Ru(0001) (clean surface), reaction HfCp(NMe2)3 → Hf(C5H5)(NMe2)2* + NMe2* (HfCp(NMe2)3 = (cyclopentadienyl)tris(dimethylamido)hafnium) at a full inhibitor layer of (dimethylamino)trimethylsilane (bound by SiMe3(NMe2) → SiC5H14N* + ½ H2; 1.9 per nm²), surface cell area 1.57 nm² by rev-vdW-DF2//r²SCAN+rVV10 (remark: not checked against measurements; from a constrained structure, not a true saddle; the inhibitors move aside, over an unknown barrier) → activation energy from the adsorbed state 2.37 eV
W(110) (clean surface), reaction [C4H9S]* + Mo(MeCp)(CO)2(NO) → MeCp* + [C4H9S]Mo(CO)2(NO) (Mo(MeCp)(CO)2(NO) = dicarbonyl(methylcyclopentadienyl)(nitrosyl)molybdenum) at a full inhibitor layer of butanethiol (bound by BuSH → C4H9S* + ½ H2; 6.1 per nm²), less one molecule per cell,, in-plane cell area 1.48 nm², pressure of the gas 10 Pa by transition-state theory on rev-vdW-DF2//r²SCAN+rVV10 (remark: not checked against measurements; from a constrained structure, not a true saddle; the reference layer relaxed to a lower form; with estimated vibrations) → log10 of the surface reaction rate constant relative to the adsorbed state, k in s⁻¹, T = 250 °C -22.2
bare TiN(100) slab, reaction Ru(EtCp)2 → C14H17Ru* + H* (by C-H scission, on the surface's metal atoms; Ru(EtCp)2 = bis(ethylcyclopentadienyl)ruthenium) at a full inhibitor layer of 1-octanethiol (bound by OctSH → C8H17S* + ½ H2; 5.6 per nm²), less one molecule per cell,, surface cell area 1.78 nm² by optB88-vdW//r²SCAN+rVV10 (remark: not checked against measurements; from a constrained structure, not a true saddle; the reference layer relaxed to a lower form) → saddle-point energy relative to the isolated reactants 2.37 eV, activation energy from the adsorbed state 3.16 eV, increase in TS energy caused by the inhibitor, relative to the uninhibited surface, each at its best site 2.16 eV
amorphous SiO2 with 4.1 OH per nm², carrying the product of O-H* + Ru(cymene)(chd) → O-Ru(cymene)(chd·H)*, reaction Ru(cymene)(chd·H)* + H2 → Ru(chd·H)(H2)* + cymene (with further changes of bonds), 1.45 nm² cell by ωB97M-V//r²SCAN+rVV10 (remark: not checked against measurements; one patch of a glass that a learned potential made; other bonds change too; the precursor's own reaction is doubtful; the slab has a lower form) → energy change of reaction from isolated reactants to adsorbed products 0.85 eV, E(separated products) − E(separated reactants) 1.92 eV, E_des of the gaseous product 1.07 eV
bare Cu(111), H2 adsorbed on a full inhibitor layer of 1,3-dimethylimidazol-2-ylidene (bound by IMe → C5H7N2* + ½ H2; 3.4 per nm²), 1.48 nm² cell by r²SCAN+rVV10 (remark: this method missed its lab check on layers' densities and losses) → non-dissociative adsorption energy (negative if bound) -0.05 eV
a-HfO₂ with a surface OH coverage of 6.7 per nm², reaction O-H* + HfCl4 → O-HfCl3* + HCl at a full inhibitor layer of trichloro(propyl)silane (bound by Si(nPr)Cl3 + H* → SiC3H7Cl2* + HCl; 2.5 per nm²), less one molecule per cell,, in-plane cell area 1.19 nm², pressure of the gas 10 Pa by transition-state theory on HSE06-D3(BJ)//r²SCAN+rVV10 (remark: not checked against measurements; one patch of a glass that a learned potential made; with estimated vibrations) → Arrhenius activation energy for reaction from the adsorbed state (250 °C) 0.98 eV, log10 of the surface reaction rate constant relative to the adsorbed state, k in s⁻¹, T = 250 °C 3.7, log10 of the reverse rate constant in s⁻¹ at 250 °C 8.2, −kB d ln k_des/d(1/T) of the gaseous product at 250 °C 0.23 eV, log10[k_des(product) (s⁻¹)] at 250 °C 12.0, decadic logarithm of the reaction probability per incident molecule at 250 °C 0.0